1. a-InGaZnO (In:Ga:Zn = 2:1:2), hydroxyl's O at interstitial H (charge +1): r2SCAN with half a core hole (remark: such values missed their lab check; a learned potential made the glass; some sites aren't minima in HSE06; some sites include a lasting rearrangement of the glass) 1σ spread of the O K-edge absorption centroid over 28 sites 0.30 eV, spectral center of mass of the oxygen K-edge XAS within 528–548 eV, after 1 eV broadening and alignment to the measured ZnO peak, mean over the 4 oxygen sites 2-fold coordinated by indium 539.79 eV, mean O K-edge absorption centroid energy of the 3 O atoms bonded to 2 In and 1 Ga (window 528–548 eV, broadening 1 eV, energy scale calibrated to the measured peak of ZnO) 540.34 eV, mean O K-edge absorption centroid energy of the 6 O atoms bonded to 2 In and 1 Zn (window 528–548 eV, broadening 1 eV, energy scale calibrated to the measured peak of ZnO) 539.98 eV, mean O K-edge absorption centroid energy of the 4 O atoms bonded to 1 In and 1 Zn (window 528–548 eV, broadening 1 eV, energy scale calibrated to the measured peak of ZnO) 540.06 eV, mean O K-edge absorption centroid energy of the 4 O atoms bonded to 1 In and 2 Zn (window 528–548 eV, broadening 1 eV, energy scale calibrated to the measured peak of ZnO) 539.92 eV